Calculated properties

- Cr₂AgTe₄ (Fd3̄m), biaxial ε∥ = +1%, (001) plane: GGA-PBEsol density ρ 6.645 g/cm³, average nearest-neighbour interatomic distance 2.688 Å, min. Te–1NN distance 2.687 Å, longest Te–neighbour distance in the first coordination sphere 2.696 Å, relative change in the (001) interplanar spacing -1.315 %
- ordered IrSi₀.₂₅Ge₀.₇₅ (Pm): r2SCAN meta-GGA density ρ 13.77 g/cm³, average nearest-neighbour interatomic distance 2.457 Å, unit cell dimension a 5.579 Å, length of lattice vector b 3.487 Å, lattice constant c 6.289 Å, lattice parameter β (conventional cell) 90.06 °